Calculated properties

ZrYCl$_{2}$ (space group R3m), 2D sheet, 2 layers; r2SCAN+D3(BJ); density of states within about 0.2 eV of the Fermi level: 0.778 states/eV per atom
Pt$_{4}$Te$_{7}$S (space group P3m1); r2SCAN+D3(BJ); volume: 24.1 Å³ per atom